DFT results

With DFT-PBEsol, we obtain for TiIr2 (Cmmm) a formation energy from the elements of -0.79 eV/atom.
With DFT-r2SCAN, we obtain for Ta2MoPd9 (P4/mmm) a formation energy from the elements of -0.24 eV/atom.
Calculations on BaMgAuSi2 (I-4m2) with DFT-r2SCAN yield a formation energy from the elements of -0.49 eV/atom.
Calculations on IrHgTe4 (P2/m) with DFT-PBEsol yield a formation energy from the elements of -0.15 eV/atom.
With PET-MAD-S 1.6 (machine-learned potential), we obtain for In5AsSb4 (R3m) a formation energy from the elements of -0.25 eV/atom.
With PET-OMat-S (machine-learned potential), we obtain for HfZrMoS6 (P-31c) (remark: doubtful: it includes the strain energy of another functional's geometry) a formation energy from the elements of -1.17 eV/atom.
Calculations on VSn2Se6 (P-31m) with rVV10 (remark: not the ground state; doubtful) yield a formation energy from the elements of -0.37 eV/atom.
Calculations on RbGaBiH (P3m1) with MACE-MPA-0 (machine-learned potential) yield a formation energy from the elements of -0.28 eV/atom.
With MACE-MPA-0 (machine-learned potential), we obtain for GeSiO3 (Pm-3m) a formation energy from the elements of -1.82 eV/atom.
With r²SCAN+D3(BJ), we obtain for ordered ZrSe1.5Te0.5 (P-6m2) a formation energy from the elements of -1.28 eV/atom.
With WC, we obtain for Ti4Ir2Si3Ge (Amm2) (remark: doubtful: it includes the strain energy of another functional's geometry) a formation energy from the elements of -0.87 eV/atom.
Calculations on GaAl3N3Sb (Cm) with MACE-MPA-0 (machine-learned potential) (remark: doubtful: it relaxed to a cell whose proportions differ from the given one's by over 8%) yield a formation energy from the elements of -0.68 eV/atom.
With DFT-PBEsol, we obtain for LaAlHfO5 (C2/c) a formation energy from the elements of -3.37 eV/atom.
With AM05, we obtain for CdHg4Se3Te2 (Cm) a formation energy from the elements of -0.29 eV/atom.
Calculations on AlB2N2P (Imm2) with MS-PBEl yield a formation energy from the elements of -0.52 eV/atom.
Calculations on Mg2NiSe4 (Imma) with DFT (LDA) yield a formation energy from the elements of -0.64 eV/atom.
With MACE-MPA-0 (machine-learned potential), we obtain for Pb3CdSe4 (I4/mmm) a formation energy from the elements of -0.54 eV/atom.
Calculations on Mn7Al2O6 (C2/m) with DFT-HSE06 yield a formation energy from the elements of -1.28 eV/atom.
Calculations on GaSb3P3As (Pm) with PET-OMat-S (machine-learned potential) yield a formation energy from the elements of 0.05 eV/atom.
Calculations on ordered As2S0.5Se2.5 (C2/m) with DFT-r2SCAN yield a formation energy from the elements of -0.04 eV/atom.
Calculations on Y3Pt2Ni3 (P-62m) with DFT-r2SCAN yield a formation energy from the elements of -0.76 eV/atom.
Calculations on W3CoNi4 (P4/mmm) with DFT-PBEsol yield a formation energy from the elements of 0.07 eV/atom.
With DFT-HSE06, we obtain for Ni5Al7 (Amm2) a formation energy from the elements of -0.41 eV/atom.
Calculations on WMo2Co2 (I4mm) with WC (remark: doubtful: it includes the strain energy of another functional's geometry) yield a formation energy from the elements of 0.09 eV/atom.
Calculations on Mg2Y3In (P-3m1) with DFT-r2SCAN yield a formation energy from the elements of -0.34 eV/atom.
With MACE-MPA-0 (machine-learned potential), we obtain for MgSc2Rh (P4/mmm) a formation energy from the elements of -0.53 eV/atom.
With DFT-r2SCAN, we obtain for V2Pd3Zn (P4/mmm) a formation energy from the elements of -0.31 eV/atom.
Calculations on Ti3MoCo2Si2Ge (Ima2) with DFT-PBEsol yield a formation energy from the elements of -0.76 eV/atom.
With PET-OMat-S (machine-learned potential), we obtain for CaIr5 (P6/mmm) a formation energy from the elements of -0.01 eV/atom.
Calculations on GePtO4 (I41md) with TM yield a formation energy from the elements of -1.18 eV/atom.
Calculations on In2B2P3As (P3m1) with SCAN (remark: doubtful: it includes the strain energy of another functional's geometry) yield a formation energy from the elements of 0.03 eV/atom.
Calculations on In2Al4As5Sb (P3m1) with MACE-MPA-0+D3(BJ) (machine-learned potential) yield a formation energy from the elements of -0.26 eV/atom.